{"formula": "Ir(111), with a quarter layer of O in fcc hollows (2×2)", "case": "surface Ir atom (bonded to 9 Ir; 1.3 Å below the surface's top heavy atom; one of 4 alike)", "xc": "r2SCAN on r2SCAN+rVV10 geometries", "Q_Bader of Ir (ground state) [e]": -0.05, "final-state Bader charge of Ir, including the core-hole charge [e]": -0.21}
{"formula": "argutite (GeO2)", "case": "N atom occupying an O lattice site, charge +2, spin 1/2, about C1 symmetry, nucleus: O with 3 Ge at 1.86 to 1.90 Å, 2.49 Å from the atom with the most spin", "xc": "hybrid DFT (HSE06)", "remark": "this charge is never the stable one", "oxygen-17 hyperfine interaction tensor eigenvalue closest to zero [MHz]": 0.50, "¹⁷O principal hyperfine coupling constant (middle by magnitude) [MHz]": 0.94, "largest-magnitude principal value of the ¹⁷O hyperfine tensor [MHz]": -6.69, "A_iso^core(¹⁷O) [MHz]": 1.42}
{"formula": "reaction of H2O with Si(OH)(SiH3)3 in water to give Si(OH)2(SiH3)2 and SiH4", "case": "1 M in pure H2O, no dissociation, no explicit solvent waters", "xc": "ωB97M-V/C-PCM//B3LYP-D4", "remark": "checked against only a few measurements", "Gibbs free energy of reaction at 25 °C [kJ/mol]": -104.0}
{"formula": "reaction Mo((CH3)3CN)2Cl2* + BH2* → Mo((CH3)3CN)2Cl* + BH2Cl* on Mo(110)", "xc": "rev-vdW-DF2", "r(Mo···Cl) of the scissile bond in the transition structure [Å]": 3.20, "Cl-B separation at the saddle point for the nascent bond [Å]": 2.17, "abs(ν_imag) at the TS, rigid slab [cm^-1]": 203, "total net Bader charge of the adsorbed species in the TS geometry [e]": -2.39, "ZPE correction to E_a,fwd [eV]": -0.01}